Calculated properties

Crystal & Case & Functional & Remark & Band shift ΔE in cation layer 1 (defective minus pristine, Fermi levels aligned) [eV] & Band shift ΔE in cation layer 2 (defective minus pristine, Fermi levels aligned) [eV] & Band shift ΔE in cation layer 3 (defective minus pristine, Fermi levels aligned) [eV] & Band shift ΔE in cation layer 4 (defective minus pristine, Fermi levels aligned) [eV] & Band shift ΔE in cation layer 5 (defective minus pristine, Fermi levels aligned) [eV] & Band shift ΔE in cation layer 6 (defective minus pristine, Fermi levels aligned) [eV] \\
\hline
a shorted capacitor of polar (Pca21) ZrO2 (001) between RhAl(110) electrodes & 8 cation planes thick, CsCl-type RhAl strained to fit the film, abrupt single-domain model, polarization counted from cubic fluorite, polarized from bottom to top, with one O moved from the film's outermost layer into the electrode at the bottom interface, one per 80 Å², neutral cell, planes counted from the interface that the polarization points away from & r²SCAN+rVV10 & not checked against measurements; the moved atom left the layer that it was put in & -0.02 & -0.15 & -0.11 & -0.08 & -0.06 & -0.04 \\
a shorted capacitor of polar (Pca21) HfO2 (001) between Ir(110) electrodes & 8 cation planes thick, fcc Ir strained to fit the film, abrupt single-domain model, polarization counted from cubic fluorite, polarized from bottom to top, with one O moved from the film's outermost layer into the electrode at the bottom interface, one per 79 Å², neutral cell, planes counted from the interface that the polarization points away from & r²SCAN+rVV10 & not checked against measurements & -0.01 & -0.07 & -0.06 & -0.06 & -0.05 & -0.03 \\
(001)-oriented polar orthorhombic Hf$_{0.5}$Zr$_{0.5}$O$_2$ (space group Pca2_1) between short-circuited hafnium-terminated HfN(111) electrodes & 8 cation planes thick, ordered alloy, rock-salt HfN strained to fit the film, abrupt single-domain model, polarization counted from cubic fluorite, polarized from bottom to top, with one O moved from the film's outermost layer into the electrode at the bottom interface, one per 79 Å², neutral cell, planes counted from the interface that the polarization points away from & r²SCAN+rVV10 & not checked against measurements; the electrode is strained by up to 5.3%; the film became distorted at an interface & 0.17 & 0.04 & 0.08 & 0.06 & 0.04 & 0.01 \\
shorted metal-ferroelectric-metal structure of Pca2_1 Hf$_{0.5}$Zr$_{0.5}$O$_2$(001) with Mo(110) as top and bottom electrodes & 8 cation planes thick, ordered alloy, bcc Mo strained to fit the film, abrupt single-domain model, polarization counted from cubic fluorite, polarized from bottom to top, with one added O atom in the top electrode, one per 79 Å², neutral cell, planes counted from the interface that the polarization points away from & r²SCAN+rVV10 & not checked against measurements & -0.01 & 0.00 & 0.01 & 0.02 & 0.02 & 0.01 \\
a shorted capacitor of polar (Pca21) Hf0.5Zr0.5O2 (001) between W(110) electrodes & 8 cation planes thick, ordered alloy, bcc W strained to fit the film, abrupt single-domain model, polarization counted from cubic fluorite, polarized from bottom to top, with one added O atom between cation planes 7 and 8 from the bottom, one per 79 Å², neutral cell, planes counted from the interface that the polarization points away from & r²SCAN+rVV10 & not checked against measurements & 0.03 & 0.08 & 0.12 & 0.16 & 0.19 & 0.18 \\